hydrogen-passivated Si(100)-2×1 surface with one hydrogen atom on each dimer atom, etch step (*Si)SiH3 → *SiH + SiH2(g) (SiH2 leaving; once the site has reacted with 2 H2), computational cell spanning 1.18 nm² in the surface plane
functional: r2SCAN+rVV10
remark: the saddle covers only part of the step
change in outward dipole moment per cell from the initial surface to the transition state: -0.01 e Å
Hirshfeld partial charge on the reacting hydrogen in the transition state: -0.04 e

low-cristobalite SiO<sub>2</sub>(101) carrying 4.9 single silanol (≡Si–OH) sites per nm², etch step (*O)3SiF + H2(g) → (*O)2SiHF + *OH (H2 breaking the Si-O back bond), computational cell spanning 1.63 nm² in the surface plane
functional: r2SCAN+rVV10
out-of-plane dipole change per cell with the reaction products still adsorbed (relative to the surface before reaction, positive outwards): 0.12 e Å